Calculated properties

| compound | space group | system | method | remark | result |
|---|---|---|---|---|---|
| rhombohedral ordered Sn0.1Ge0.1Si0.8 | R3m | - | PET-OMAD-S (machine-learned potential) | - | Hill shear modulus 41.21 GPa; aggregate Young's modulus Y (VRH) 105.1 GPa; elastic constant C11 140.0 GPa; elastic constant C12 50.02 GPa; elastic constant C13 42.31 GPa; elastic constant C33 152.6 GPa |
| PtCu4 | Immm | +1.6% biaxial strain in the (001) plane | EAM (force field) | doubtful: it relaxed to a cell whose proportions differ from the given one's by over 8% | ΔE vs. the undeformed cell 4.436 meV/atom; average in-plane stress (tensile positive) 3.622 GPa |